We ran MS2 on LaPtAlO6 (P312, no. 149) and found that its computed E_gap is 0.00 eV.

We ran DFT-LDA on MgSn2O3 (C2/m, no. 12) ((001) plane strained biaxially by -3%, remaining dimensions unchanged) and found that its electron band mass is 0.59 m_0.

We ran MACE-MPA-0 (machine-learned potential) on Lu4P3Bi (Pm-3m) and found that its B_0 is 84 GPa.

When TaVSi6C8 (Pm) (+1.5% uniaxial strain along [100]) is calculated with DFT (PBEsol), the near-Fermi-level density of states (DOS, window half-width ≈ 0.4 eV) is 0.242 states/eV per atom, the near-E_F spin polarization is 0.70 %, the largest atomic spin magnetic moment is 0.375 Bohr magnetons, the strain-induced change in total energy is 2.714 meV/atom and the longitudinal stress in uniaxial tension (+) or compression (−) is 5.707 GPa.

We ran TASK on C14H8Se2 (P21/c, no. 14) and found that its computed E_gap is 2.85 eV.

We ran HSE12s on Cl (Pbca) and found that its electron band mass is 2.64 m_0.

When Ba2PtIrSb2 (P-6m2, no. 187) is calculated with DFT-LDA, the stiffness matrix element C33 is 79.43 GPa, the stiffness matrix element C44 is 28.36 GPa, the Poisson's ratio ν_H in the Hill approximation is 0.354, the v_L (polycrystal) is 3.470 km/s, the isotropic aggregate V_S is 1.651 km/s and the θ_D from elastic constants is 182.5 K.

We ran PBEsol+DMFT on MnNi2Li (Fm-3m, no. 225) and found that its largest long-lived d-shell local moment in the paramagnetic state is 3.412 Bohr magnetons and its maximum short-time (τ = 0) d-shell moment is 3.582 Bohr magnetons.